Ba15CdTi24O64 [Cm] | HSE | calculated bandgap energy: 4.3 eV
orthorhombic PbZrS3 [#62] | HSE06+D3 | calculated bandgap energy: 1.7 eV
tetragonal YCu4Zn2 [#139] | r2SCAN+rVV10 | calculated bandgap energy: 0.0 eV
NbMnSi [P-62m] | r²SCAN | calculated bandgap energy: 0.0 eV